First-principles data

| Crystal | Symmetry | Functional | Remark | top zone-centre optical mode [1/cm] |
|---|---|---|---|---|
| Ga₄Ru₅Mn | P4/mmm, No. 123 | DFT-PBEsol | without LO-TO splitting | 290 |
| La₃B₄ | Immm, No. 71 | PET-OMAD-S (machine-learned potential) | without LO-TO splitting | 1135 |
| ordered Nb₂BSn₀.₅Ge₀.₅ | P6̄m2, No. 187 | PET-OMat-S (machine-learned potential) | without LO-TO splitting | 626 |
| Nb₆Ta | I4/mmm, No. 139 | SevenNet-0 (machine-learned potential) | without LO-TO splitting | 147 |
| Sc₂SiTe | R3̄m, No. 166 | PET-MAD-S 1.6 (machine-learned potential) | without LO-TO splitting | 319 |
| Ga₃Pd₂Ca₃Ge | P6̄2m, No. 189 | DFT-PBEsol | without LO-TO splitting | 222 |
| Bi₂Mg₆N | Fm3̄m, No. 225 | DFT-PBEsol | without LO-TO splitting | 398 |
| ScYSe₂ | P3̄m1, No. 164 | PET-OMat-S (machine-learned potential) | without LO-TO splitting | 239 |